[RPBE ΔSCF on r²SCAN+rVV10 geometries] clean TiN(100) surface, C atom (bonded to 2 H and 2 C; one of 2 alike) of intact adsorbed BuNH2, areal coverage of 0.86 per square nanometer (remark: its lab check passed, but had no case like this; the hole is probably overscreened in this small cell): C 1s core-level binding energy relative to EF (calibrated against one experimental peak) = 286.42 eV
[PBEsol] Ca/Si co-doped rocksalt AlN with 8.33% Ca and 8.33% Si on the cation sites, cell and ions relaxed to zero stress, single Al40Ca4Si4N48 SQS cell (remark: the same calculation in r2SCAN+rVV10 missed its lab check): energy relative to the wurtzite phase = 242.5 meV per formula unit
[PBEsol] Σ3 (111)[1-10] symmetric tilt grain boundary in bcc Mo, 0 K tensile test normal to the GB at fixed cross section, bicrystal model with 30 sites, 4.5 Å smallest width and 14 Å GB spacing, plane waves up to 450 eV, elongation relative to the clean bicrystal, tension positive: normal stress at 0% strain = -0.6 GPa, normal stress at 3% strain = 9.4 GPa, normal stress at 6% strain = 17.3 GPa, normal stress at 9% strain = 23.7 GPa, normal stress at 12% strain = 28.9 GPa, normal stress at 15% strain = 33.1 GPa
[PBEsol on rescaled r²SCAN geometries] titanium trialuminide (I4/mmm), freestanding nanowire (growth direction [100], diameter 0.46 nm), D022 structure, 4 atoms per repeat, as Al3Ti, 300 K, current along the wire (remark: not checked against measurements; functionals differ widely on its moments; very sensitive to the Fermi level): ballistic conductance G with a rigid -0.2 eV shift of the Fermi level = 3.53 G₀, ballistic conductance G with a rigid -0.1 eV shift of the Fermi level = 3.60 G₀, ballistic conductance G with a rigid +0.1 eV shift of the Fermi level = 0.991 G₀, ballistic conductance G with a rigid +0.2 eV shift of the Fermi level = 1.36 G₀
[HSE06//r²SCAN+rVV10] hydroxyl-covered β-Ga2O3(010) (5.8 bridging and 5.8 terminal OH/nm²) after OH-to-F ligand exchange at 2.9 sites/nm², reaction OH(surface) + HF(g) → F(surface) + H2O(g), 1.37 nm² surface cell (remark: not checked against measurements): mean energy of reaction for building up this coverage from zero = -0.44 eV, mean reaction energy between 0.7 nm⁻² and this coverage = -0.43 eV
[transition-state theory on r²SCAN-D4//PBE0-D3(BJ)] gas-phase reaction Si(NHEt)(NMe2)3 → Si(NH2)(NMe2)3 + C2H4 (remark: not checked against measurements): common logarithm of the unimolecular rate coefficient in the high-pressure limit (s⁻¹), 200 °C = -17.8, common logarithm of the unimolecular rate coefficient in the high-pressure limit (s⁻¹), 300 °C = -12.4, common logarithm of the unimolecular rate coefficient in the high-pressure limit (s⁻¹), 400 °C = -8.5
[rev-vdW-DF2] atomic H adsorbed on Ru(0001), with a full layer of H in fcc hollows, surface concentration 0.99E14 cm-2 (remark: not checked against measurements): binding energy to the surface (negative if bound) = -2.15 eV, adsorption energy per half H2 molecule consumed, free H2 as reference = 0.28 eV
[PBE0-D3(BJ)/SMD//B3LYP-D4 with no outer waters] [Al(H2O)6]³⁺(aq) + C6H4O2²⁻(aq) ⇌ [Al(C6H4O2)(H2O)4]⁺(aq) + 2 H2O, ligand, in any protonation state: catecholate (remark: the same calculation in ωB97M-V/SMD missed its lab check; the method's mean absolute error on like measurements is 8.8 log units): log10 of the stability constant at 25 °C = 41.0
[LC-ωPBE-D3(BJ)/SMD//B3LYP-D4] aqueous-phase F⁻ attack that cleaves the Si–N bond of the SiN_x model cluster Si(NH2)3-NHSiF3, 3 additional explicit H₂O, etchant at 1 mol L⁻¹, associative reaction path (remark: this method missed its lab check): relative Gibbs energy of the pre-reactive complex (25 °C, separated reactants as zero) = 28.1 kJ/mol, free energy of the Si–F bond-forming transition state TS1 relative to the isolated reactants at 25 °C = 59.8 kJ/mol, G_rel of the intermediate (adduct, 25 °C, separated reactants as reference) = 44.3 kJ/mol, relative free energy of TS2 at 25 °C (Si-N cleavage, separated reactants taken as zero) = 91.5 kJ/mol, G_rel of the product complex (25 °C, reference: infinitely separated reactants) = 29.5 kJ/mol
[r²SCAN+rVV10] Hf0.5Zr0.5O2 + 6.25 at.% Al (cation basis), orthorhombic Pbca, antipolar, with 1.56% of O sites empty to balance the dopant charge, coherent with the (111) plane of the polar phase at +3% biaxial strain, in its own most stable orientation, one SQS supercell (Hf15Zr15Al2O63) (remark: not checked against measurements): pseudocubic lattice parameter, shortest axis = 5.068 Å, intermediate edge length of the pseudocubic cell = 5.113 Å, largest pseudocubic lattice parameter = 5.272 Å
[transition-state theory on r²SCAN-D4//PBE0-D3(BJ)] gas-phase reaction Ir(Me-amd)3 + H2O → Ir(OH)(Me-amd)2 + HMe-amd, Me-amd: N,N'-dimethylacetamidinato (remark: not checked against measurements; the saddle lies below the separated products; the barrier from the reactants' complex may be much higher): log10 of the reaction frequency per molecule (s⁻¹) in 100 Pa of co-reactant at 200 °C = -4.7, log10 of the reaction frequency per molecule (s⁻¹) in 100 Pa of co-reactant at 300 °C = -3.7, log10 of the reaction frequency per molecule (s⁻¹) in 100 Pa of co-reactant at 400 °C = -2.9
[r²SCAN-D4/SMD//B3LYP-D4] water-induced silicon–oxygen bond rupture in a cluster model of P2O5–SiO2 glass, Si(OH)3-OPO(OH)2, in aqueous media, pure water, 3 explicit water molecules added, via the associative pathway (remark: this method missed its lab check): relative Gibbs energy of the pre-reactive complex (25 °C, separated reactants as zero) = -28.3 kJ/mol, relative Gibbs energy of intermediate 1 (adduct, 25 °C, separated reactants = 0) = 9.3 kJ/mol, G(TS2) − G(separated reactants) for H transfer at 25 °C = 15.5 kJ/mol, Gibbs free energy change from the separated reactants to the second intermediate, an adduct, at 25 °C = 7.2 kJ/mol, free energy at 25 °C of the third activated complex (cleavage of the Si-O bond) with the separated reactants taken as zero = 10.1 kJ/mol, G_rel of the product complex (25 °C, reference: infinitely separated reactants) = -28.5 kJ/mol
[ωB97M-V/C-PCM//B3LYP-D4] the aqueous cleavage of the Si-Si bond of SiH(SiH3)2-SiH3 (a cluster model of silicon) by OH⁻, 3 further explicit waters, etchant at 1 mol/L, associative path (remark: this method missed its lab check): relative Gibbs energy of the pre-reactive complex (25 °C, separated reactants as zero) = 40.8 kJ/mol, free energy of the Si–O bond-forming transition state TS1 relative to the isolated reactants at 25 °C = 44.7 kJ/mol, relative Gibbs energy of intermediate 1 (adduct, 25 °C, separated reactants = 0) = 27.3 kJ/mol, relative Gibbs energy of TS2 (Si-Si cleavage, 25 °C, separated reactants = 0) = 57.4 kJ/mol, ΔG of the second intermediate vs. separated reactants (bond broken, new group bound to the center, 25 °C) = 39.2 kJ/mol, ΔG‡ for H transfer via TS3 measured from the separated reactants at 25 °C = 42.4 kJ/mol
[transition-state theory on r²SCAN+rVV10] bare W(110), reaction Hf(NMe2)4 → Hf(NMe2)3* + NMe2* (Hf(NMe2)4 = tetrakis(dimethylamido)hafnium) at a full inhibitor layer of iodoethane (bound by EtI → C2H4* + I* + ½ H2; 2.7 per nm²), less one molecule per cell,, 1.48 nm² cell, gas at 10 Pa (remark: not checked against measurements; from a constrained structure, not a true saddle; the inhibitors move aside, over an unknown barrier; the product can fall back, so it assumes a further step that takes 1 s; the reference layer relaxed to a lower form; with estimated vibrations): common logarithm of the net per-site reaction rate in s⁻¹ at 150 °C, competition from other reactions ignored = -11.6, common logarithm of the net per-site reaction rate in s⁻¹ at 250 °C, competition from other reactions ignored = -13.1, common logarithm of the net per-site reaction rate in s⁻¹ at 350 °C, competition from other reactions ignored = -14.2
[r2SCAN] amorphous form of InGaZnO4, O atom (bonded to 1 In and 3 Zn at 1.95 to 2.08 Å), pristine structure from quench run 5 (remark: such values missed their lab check; a learned potential made the glass; the sign means little, as η is near 1): ¹⁷O quadrupole coupling C_Q (eQV_zz/h) = 2.23 MHz, asymmetry parameter of the nuclear quadrupole interaction = 0.99
[r²SCAN + Boltzmann transport with a constant mean free path] TiNi2Cu (Pmmn), r2SCAN-relaxed structure, a < c < b (remark: this method missed its lab check; so anisotropic that a polycrystal's value can lie far from the mean): apparent carrier conc. n_Hall at 295 K (from magnitude of avg. RH) = 7.45 ×10²² cm⁻³, μH/λ at 295 K (mean free path λ in nm) = 0.713 cm²/(V s)
[PBEsol] SmScO3 with the perovskite structure, fully relaxed, space group Pnma (remark: not checked against measurements): lowest zone-center optical phonon frequency of the 20-atom cell without LO-TO splitting = 85 cm^-1, frequency of the highest zone-center optical mode (20 atoms per cell, no LO/TO splitting) = 659 cm^-1
[rev-vdW-DF2] CNH2(a) → NH2(a) + C(a), Mo3Si(110), Si termination: C-N separation at the saddle point for the dissociating bond = 1.98 Å, magnitude of the TS imaginary frequency with the slab atoms held fixed = 351 cm^-1, q_ads(TS), net Bader charge = -1.45 e, ZPVE correction to the forward barrier height = -0.10 eV
[ωB97M-V/C-PCM//B3LYP-D4] hydrolytic Si–O cleavage facilitated by aqueous F⁻ in a Si(OSiH3)F2-OSiH3 cluster representing SiO2, 3 additional explicit H₂O, etchant at 1 mol L⁻¹, associative reaction path (remark: this method missed its lab check; the change with temperature is unreliable): base-10 logarithm of the per-bond Eyring rate in s⁻¹ at 80 °C and an etchant concentration of 1 mol L⁻¹ = 5.0
[r2SCAN] amorphous In-Zn oxide (In:Zn = 5:1), In atom (with a share of the trapped electrons; neighbours O at 2.13, 2.25, 2.26 and 2.40 Å; nearest metal In at 2.89 Å; 1.94 Å from the defect) at an O vacancy holding one H (charge -1; as H on metal; the missing O was bonded to 3 In; nearest metals In at 1.9 Å, In at 2.0 Å, In at 2.4 Å, In at 2.7 Å and Zn at 4.0 Å) (remark: such values missed their lab check, which had only other elements; a learned potential made the glass; the structure isn't a minimum in HSE06; it may ionize in a larger cell; metals trap two of the electrons, and in HSE06 such forms are almost never as stable as charge +1): C_Q (e²qQ/h) of ¹¹⁵In = -221 MHz, asymmetry parameter of the nuclear quadrupole interaction = 0.81
[transition-state theory on r²SCAN+rVV10] one Ar atom on defective freestanding ML h-BN (single V_N), the relaxed defect's two sides differ, and one is called the upper (remark: not checked against measurements; rough, by a factor of ten or more; no tunnelling): log10 of the permeation rate per pore in s⁻¹ from the gas at 1 bar and 25 °C = -138.0, log10 of the pre-exponential factor in s⁻¹ for permeation per pore from the gas at 1 bar and 25 °C = 5.4, log10 of the permeation rate per pore in s⁻¹ from the gas at 1 bar and 400 °C = -57.9, log10 of the pre-exponential factor in s⁻¹ for permeation per pore from the gas at 1 bar and 400 °C = 5.6
[HSE06] an N vacancy near the interface of Si3N4 on the polar faces of GaN, 5.5 Å into the amorphous Si3N4 from interface 1, the Ga face, (0001), of GaN against Si3N4, at a site bonded to 3 Si (remark: one site in one model; the defect moves or rebonds away from this site): spin-only total magnetic moment of the supercell, charge state 0 = 1 μB, shortest Si-Si distance across the vacancy in charge state 0 = 2.37 Å, largest local magnetic moment by Hirshfeld analysis, on Si, charge state 0 = 0.28 μB
[r²SCAN-D4/SMD//B3LYP-D4] Si(OSiH3)(OH)2–OSiH3 + H2O (aqueous Si–O cleavage assisted by NH3, SiO2 cluster model), 3 additional explicit H₂O, etchant at 1 mol L⁻¹, associative reaction path (remark: this method missed its lab check): relative Gibbs energy of the pre-reactive complex (25 °C, separated reactants as zero) = -0.6 kJ/mol, activation free energy ΔG‡ from the isolated reactants to TS1 at 25 °C (H transfer with formation of the Si-O bond) = 42.3 kJ/mol, G_rel of the intermediate (adduct, 25 °C, separated reactants as reference) = 28.2 kJ/mol, relative free energy of TS2 at 25 °C (Si-O cleavage, separated reactants taken as zero) = 57.4 kJ/mol, G_rel of the product complex (25 °C, reference: infinitely separated reactants) = 3.6 kJ/mol
[DD-r²SCAN] 4H-silicon carbide, Si_i, total spin moment of 0 μB in the +4 charge state and 1 μB in the +3 charge state, with a metastable structure in the +3 charge state (remark: one charge is never the lowest (negative U); an unsure charge correction; such barriers missed their lab check, and real ones can be far lower): activation barrier for capture of an electron at charge +4, Marcus model = 1.07 eV, classical hole-capture energy barrier from the crossing of the configuration-coordinate curves, initial charge +3 = 0.88 eV, hole capture barrier from Marcus theory (initial charge state +3) = 1.82 eV
[CCSD(T)//ωB97X-D3(BJ)] SiClI + Cl⁺ + 2e⁻ channel in the electron ionization of gas-phase SiCl2I (remark: not checked against measurements): reaction threshold energy from thermochemistry at 0 K = 15.74 eV
[HSE06-D3(BJ)//r²SCAN+rVV10] hydroxylated monoclinic ZrO2(-111), with 4.5 bridging OH per nm², reaction O-H* + Ru(tmm)(CO)3 → O-Ru(CO)3(tmm·H)* (Ru(tmm)(CO)3 = tricarbonyl(trimethylenemethane)ruthenium) at a full inhibitor layer of butylphosphonic acid (bound by BuPO3H2 + OH* → PC4H10O3* + H2O; 4.5 per nm²), less one molecule per cell,, 1.33 nm² cell (remark: not checked against measurements; the reference layer relaxed to a lower form): reaction energy before product desorption, relative to the separated reactants = 1.98 eV
[harmonic transition-state theory on optB88-vdW//rev-vdW-DF2] H2O2(ads) → OOH(ads) + H(ads) on the Ir(111) surface (remark: the same calculation in rev-vdW-DF2 missed its lab check on barriers; further bonds break past the saddle): log10(kf/s⁻¹) at 200 °C = 8.1, log10(kf/s⁻¹) at 300 °C = 8.8, log10(kf/s⁻¹) at 400 °C = 9.4, log10 kb (s⁻¹ per site, unit coverages) at 300 °C = 7.2, log10 of the reactive sticking coefficient at 300 °C = -1.3
[ωB97M-V//ωB97X-D3(BJ)] gas-phase dissociation IrH(chd)⁺ → Ir(chd) + H⁺, chd: 1,3-cyclohexadiene (remark: not checked against measurements): ΔE of dissociation at 0 K = 9.72 eV
[PBEsol on r²SCAN+rVV10 geometries] Zr-substituted anatase TiO2 (1 Zr on Ti sites per 8 formula units), (001) film at +2% biaxial strain, space group P2, the ideal anatase cell's axes a ≤ b (remark: this method missed its lab check): ε∞ along a = 6.40, b-axis optical permittivity = 6.40, c-axis electronic dielectric constant = 6.02
[LDA] Pca2₁ ZrO2 with 3.12% Ca on cation sites, compensated by vacancies on 1.56% of O sites, (111) growth plane, -3% biaxial strain, disorder represented by a single quasi-random Zr31CaO63 supercell (remark: not checked against measurements): average clamped static dielectric constant = 26.0, εzz^S (static, z along the film normal) = 27.3, direction-averaged optical permittivity = 5.43, clamped static relative permittivity along a (long axis) = 20.1, clamped static relative permittivity along b = 24.6, static relative permittivity εr along the polar c-axis at constant strain = 33.4
[transition-state theory on r²SCAN+rVV10] atomic helium (one atom) on a pristine freestanding monolayer h-BN nanosheet (remark: not checked against measurements; rough, by a factor of ten or more; no tunnelling): log10 of the permeation rate per pore in s⁻¹ from the gas at 1 bar and 25 °C = -151.5, log10 of the pre-exponential factor in s⁻¹ for permeation per pore from the gas at 1 bar and 25 °C = 3.7, log10 of the permeation rate per pore in s⁻¹ from the gas at 1 bar and 400 °C = -63.5, log10 of the pre-exponential factor in s⁻¹ for permeation per pore from the gas at 1 bar and 400 °C = 5.2
[PBEsol on r²SCAN geometries] Ag (Fm-3m), slip by 1/6[11-2] on (111), under 2% tensile biaxial strain in the plane (remark: not checked against measurements): unstable stacking-fault energy, relaxed only along the normal = 141 mJ/m², GSFE at full slip (normal relaxation only) = 27.9 mJ/m²